DFT results

| formula | case | theory | remark | migration barrier in the easiest direction minus the bulk's, plus the segregation energy [eV] |
|---|---|---|---|---|
| diffusion of the Si self-interstitial along the coincidence interface of tetragonal MoSi2(110) with N-terminated wurtzite AlN(000-1) | matched at 4:9 surface cells, rotated by 0.1°, AlN strained by -2.8% and -3.1% | r2SCAN | this method missed its lab check; an idealized interface | -3.84 |